Computed values

Ga2TeSe, sheet / HSE06@PBE (remark: doubtful) / ionization potential: 5.43 eV
CsNaS in P4/nmm / HSE06 / theoretical band gap Eg: 3.40 eV
YCaCsTe3 in No. 63 / PBE / electron band mass: 0.85 m0
α-ThSi2-type LaGe2 in I41/amd / PBE / atomic volume: 24.4 A^3/atom